First-principles data

Crystal; Symmetry; Case; Theory; ΔEf [eV]
NbFeSi2; Pbam; neutral Fe vacancy, Fe-rich; DFT-r2SCAN; 1.31
BaZn(CO3)2; R3; neutral O vacancy (V_O), O-rich; DFT-r2SCAN; 4.29
La2W3O12; C2/c; neutral O vacancy (V_O), O-rich; DFT-HSE06; 4.45
ScAsSe; P4/nmm; neutral Se vacancy (V_Se), Se-rich; DFT-r2SCAN; 2.00
CaNb8O14; Pbam; neutral O vacancy (V_O), O-rich; DFT-r2SCAN; 4.94
Ni3Zn; Pm-3m; neutral Zn vacancy, Zn-rich; DFT-r2SCAN; 2.38
Ba2Ru3O10; C2/m; neutral O vacancy (V_O), O-rich; DFT-r2SCAN; 1.05
MgNiSi2O6; C2/c; neutral O vacancy (V_O), O-rich; r2SCAN+U; 5.98